DFT results

We ran HSEsol on AgHg$_2$InTe$_4$ (space group I$\bar{4}$) and found that its calculated energy band gap is 0.4 eV.
When Ca2ThS3 (space group P63/mmc) is calculated with DFT-HSE06, the calculated energy band gap is 0.3 eV.
We ran DFT-r2SCAN on Na$_2$ZnSn (space group P1) and found that its calculated energy band gap is 0.0 eV.
We ran DFT-PBE on Hf3GeB4 (space group P-6m2) and found that its calculated energy band gap is 0.0 eV.
We ran DFT-r2SCAN on Fe2SiB2 (space group I4/mmm) and found that its calculated energy band gap is 0.0 eV.
When Rb$_2$MgI$_4$ (space group I4/mmm) is calculated with DFT-HSE06, the calculated energy band gap is 3.5 eV.
We ran DFT-HSE06 on Rb$_3$TaS$_4$ (space group I$\bar{4}$3m) and found that its calculated energy band gap is 3.6 eV.
We ran DFT-r2SCAN on CrHfN2 (space group I41/amd) and found that its calculated energy band gap is 0.0 eV.
We ran DFT-PBE on Er$_2$HfO$_4$Br$_2$ (space group Ccce) (remark: 4f levels left out) and found that its calculated energy band gap is 4.5 eV.
We ran DFT-HSE06 on AgAsSe2 (space group R-3m) and found that its calculated energy band gap is 0.4 eV. When AgAsSe2 (rocksalt (B1), Fm-3m) is measured, the band gap is 0.9 eV.
When In$_2$TiBr$_6$ (space group P$\bar{3}$1m) (start: r²SCAN) is calculated with GW (G0W0 from r2SCAN), the calculated energy band gap is 1.3 eV.
When InSnCl3 (space group Cmcm) is calculated with DFT-HSE06, the calculated energy band gap is 2.6 eV.
We ran DFT-HSE06 on KTl2Ag3S3 (space group P21/m) and found that its calculated energy band gap is 1.2 eV.
We ran GW (G0W0 from r2SCAN) on K3InP2 (space group Ibam) (start: r²SCAN) and found that its calculated energy band gap is 1.8 eV.
We ran DFT-HSE06 on cesium thorate (space group P6$_3$/mcm) and found that its calculated energy band gap is 3.7 eV.
When Cs2BaOsO6 (space group Fm-3m) is calculated with DD-r2SCANH with spin-orbit coupling, the calculated energy band gap is 3.1 eV.
When pyrochlore lanthanum zirconate is calculated with DFT-HSE06, the calculated energy band gap is 5.6 eV.
When Ti$_6$ZnSn (space group P$\bar{6}$m2) is calculated with DFT-r2SCAN, the calculated energy band gap is 0.0 eV.
We ran DFT-PBE on rock-salt AgF (space group Fm-3m) and found that its calculated energy band gap is 0.0 eV. Experiment gives it a band gap of 2.8 eV.
We ran r2SCAN+rVV10 on RbTlO$_2$ (space group R$\bar{3}$m) and found that its calculated energy band gap is 1.3 eV.
We ran DFT-HSE06 on K4CuF6 (space group I4/mmm) and found that its calculated energy band gap is 2.8 eV.
We ran DFT-HSE06 on PbFCl-type CaIF and found that its calculated energy band gap is 5.2 eV.
When lithium orthogermanate (space group P$\bar{4}$3m) is calculated with r2SCANh, the calculated energy band gap is 6.0 eV.
When CsBaAlF$_6$ (space group F$\bar{4}$3m) is calculated with DFT-HSE06, the calculated energy band gap is 9.3 eV.
We ran r2SCAN+rVV10 on AgSbBr$_4$ (space group P2/m) and found that its calculated energy band gap is 1.4 eV.
When zinc blende copper(I) chloride is calculated with DFT-HSE06, the calculated energy band gap is 2.4 eV. In experiments on CuCl (F-43m), the band gap is 3.4 eV (direct).
We ran DFT-HSE06 on Cs2CuInCl6 (space group P63mc) and found that its calculated energy band gap is 2.4 eV.
When BaMg$_2$F$_6$ (space group P6$_3$/mcm) is calculated with DFT-HSE06, the calculated energy band gap is 9.1 eV.
We ran DFT-HSE06 on CsSiI3 (space group R3m) and found that its calculated energy band gap is 1.0 eV.
We ran r2SCAN+U+rVV10 on rhenium nitride tetrachloride (space group I4) and found that its calculated energy band gap is 1.1 eV.
When RbAu$_2$NbTe$_4$ (space group P2) (spin polarisation off) is calculated with DFT-HSE06, the calculated energy band gap is 0.3 eV.
When Fr$_2$Sr$_2$BiAs (space group Pmma) is calculated with DFT-HSE06, the calculated energy band gap is 1.1 eV.